DFT (r2SCAN) run on Rh3Mg4 in I4/mmm finished: resistivity times mean free path along worst axis = 12.5 ×10⁻¹⁶ Ω m²